{"formula": "BaS", "case": "thin (110)-oriented layer, thickness: approx. 11 Å", "xc": "HSE06@PBE", "valence band maximum below the vacuum level [eV]": 4.38}
{"formula": "chalcopyrite CdGeAs₂(110) surface", "sg": "I4̄2d", "case": "film thickness 16.8 Å", "xc": "PBE", "valence band maximum below the vacuum level [eV]": 4.92}
{"formula": "InTe", "sg": "R3m", "case": "freestanding sheet, 3-layer-thick film", "xc": "r2SCAN", "remark": "doubtful", "valence band maximum below the vacuum level [eV]": 5.01}
{"formula": "BiSbBr₆", "sg": "C2", "case": "freestanding sheet, 1L nanosheet", "xc": "vdW-DF-cx", "valence band maximum below the vacuum level [eV]": 6.88}
{"formula": "SnGeSi(112̄0) surface", "sg": "P3m1", "case": "hydrogen-terminated film, 6.2 Å thick", "xc": "PBEsol", "valence band maximum below the vacuum level [eV]": 4.65}
{"formula": "perovskite CaMnO₃(100) surface", "sg": "Pnma", "case": "film thickness 5.4 Å", "xc": "LDA", "remark": "not the ground state", "valence band maximum below the vacuum level [eV]": 5.50}
{"formula": "LiCaAlF₆(112̄0) surface", "sg": "P312", "case": "film thickness 5.0 Å", "xc": "PBEsol", "valence band maximum below the vacuum level [eV]": 8.36}
{"formula": "cubic SrF2", "sg": "Fm-3m", "case": "(311) surface, 8.8 Å film", "xc": "r²SCAN+D3(BJ)-ATM", "valence band maximum below the vacuum level [eV]": 6.84, "experimental value": "SrF2 (Fm-3m): ionisation energy = 10.96 eV (printed as work function, Fermi energy plus half the gap)"}
{"formula": "alpha-Sn(111) surface", "sg": "Fd3̄m", "case": "hydrogen-terminated film, 3.8 Å thick", "xc": "PBEsol", "valence band maximum below the vacuum level [eV]": 4.92}
{"formula": "beta-Zr₂N₂S(112̄0) surface", "case": "film thickness 7.1 Å", "xc": "LDA", "valence band maximum below the vacuum level [eV]": 5.92}
{"formula": "La₄S₅O(010) surface", "sg": "Cm", "case": "film thickness 6.4 Å", "xc": "PBE+D3(BJ)", "valence band maximum below the vacuum level [eV]": 4.44}
{"formula": "Hf₃S₃Te₂Se", "sg": "P31m", "case": "freestanding sheet, 1L nanosheet", "xc": "PBE", "valence band maximum below the vacuum level [eV]": 4.88}
{"formula": "tetragonal SnO", "case": "freestanding sheet, 1L nanosheet", "xc": "optB86b-vdW", "valence band maximum below the vacuum level [eV]": 5.58, "experimental value": "SnO (P4/nmm): ionisation energy = 4.65 eV (film, p-type, measured in air, photoelectron spectroscopy in air)"}
{"formula": "SiC(112̄0) surface", "sg": "P6̄m2", "case": "film thickness 6.2 Å", "xc": "vdW-DF", "valence band maximum below the vacuum level [eV]": 5.21, "experimental value": "SiC (phase not stated): ionisation energy = 6.5 eV (approximate value)"}
{"formula": "galena (PbS)", "case": "(001) slab, film thickness 5.9 Å", "xc": "revPBE", "valence band maximum below the vacuum level [eV]": 4.25, "experimental value": "PbS (Fm-3m): ionisation energy = 5 eV (photoemission threshold)"}
{"formula": "ordered In₀.₈Al₀.₂P₀.₄As₀.₆(100) surface", "sg": "C2", "case": "film thickness 18.7 Å", "xc": "SCAN", "valence band maximum below the vacuum level [eV]": 4.64}